r2SCAN+rVV10 predicts that Sc4NiTe (space group Pnma) (face: (1 0 2)) has a surface energy of the most stable (102) termination of 0.93 J/m².